Calculated properties

1. Mn7Ga (space group I4/mmm): BLYP density of states within about 0.2 eV of the Fermi energy 1.355 states/eV per atom, spin polarization around the Fermi energy 33.85 %, largest local magnetic moment (spin contribution) 2.256 Bohr magnetons
2. W2NbCN2 (space group #38), uniaxially strained by -1% along [100]: DFT (r2SCAN) density of states within about 0.2 eV of the Fermi energy 0.311 states/eV per atom, total energy per atom referenced to zero strain 2.733 meV per atom, σ_uniaxial (tensile > 0) -8.157 GPa